Simulation summary

formula	system	method	remark	result
substrate-free GeO2 film (tetragonal rutile, P42/mnm) with (110) orientation and 4 layers of cations	(2×1) cell, 2 HCl(ads)/36 Å² on each side	r2SCAN+rVV10	not checked against measurements	change from the bulk in the spacing between cation layers 1 and 2 (counted from the surface, mean of both faces) 0.2 %; change from the bulk in the spacing between cation layers 2 and 3 (counted from the surface, mean of both faces) -0.2 %
Pca2_1 HfO2 (111) slab in vacuum (6 cation layers)	P along c, adsorption of 1 OH⁻ on the P+ surface and 1 H⁺ on the P− surface per 45 Å²	r2SCAN+rVV10	not checked against measurements	change from the bulk in the spacing between cation layers 1 and 2 (counted from the polarization's positive face) 0.4 %; change from the bulk in the spacing between cation layers 2 and 3 (counted from the polarization's positive face) -0.2 %; change from the bulk in the spacing between cation layers 3 and 4 (counted from the polarization's positive face) 0.0 %; change from the bulk in the spacing between cation layers 4 and 5 (counted from the polarization's positive face) 0.2 %; change from the bulk in the spacing between cation layers 5 and 6 (counted from the polarization's positive face) -0.4 %
a free-standing (111) film of 5 cation layers cut from cubic (fluorite, Fm-3m) CeO2	with 3 HF taken up on each face per 51 Å² cell	r2SCAN+rVV10	not checked against measurements	change from the bulk in the spacing between cation layers 1 and 2 (counted from the surface, mean of both faces) 0.2 %; change from the bulk in the spacing between cation layers 2 and 3 (counted from the surface, mean of both faces) 0.0 %
a free-standing (001) film of 6 cation layers cut from polar orthorhombic (Pca21) Hf0.5Zr0.5O2	polar axis c, Hf and Zr in alternate planes, with 1 H2O taken up on each face per 26 Å² cell, faces named by its polarization as cut	r2SCAN+rVV10	not checked against measurements; the film left that phase as it relaxed, and what it became depends on the search	change from the bulk in the spacing between cation layers 1 and 2 (counted from the polarization's positive face) 3.7 %; change from the bulk in the spacing between cation layers 2 and 3 (counted from the polarization's positive face) 4.2 %; change from the bulk in the spacing between cation layers 4 and 5 (counted from the polarization's positive face) 4.2 %; change from the bulk in the spacing between cation layers 5 and 6 (counted from the polarization's positive face) 2.8 %